Nb₈C₃N₃ (C222, No. 21) was studied in SCAN (remark: doubtful: it includes the strain energy of another functional's geometry), where its mixing energy relative to Nb₄N₃ and Nb₄C₃ in the I4/mmm structure equals 9.501 meV atom⁻¹.